Crystal	Space group	Method	Result
orthorhombic N3OSc4	#65	r²SCAN	net magnetization 0.00 μ_B/atom
orthorhombic PZT 20/80 (Pb5ZrTi4O15)	#35	HSE06	V/N 13.7 Å³/atom
tetragonal As4CdGe2Zn	#82	Boltzmann equation in r2SCAN+rVV10	fraction of the phonon thermal conductivity carried by interband tunneling at room temperature (r2SCAN BTE) 1.06 %; κ_ph anisotropy ratio (max/min, 300 K, r2SCAN-BTE) 1.02; worst-direction phonon thermal conductivity k_ph at room temperature (Boltzmann transport, r2SCAN) 9.98 W/(m K); ⟨Γ/ω⟩ (phonon BTE, r2SCAN, 300 K) 1.11 %; isotropically averaged lattice contribution to the thermal conductivity at room temperature (vdW-corrected r2SCAN) 10.03 W/(m K)
rhombohedral BiBrSbSe	#166	r2SCAN+rVV10	net magnetization 0.00 μ_B/atom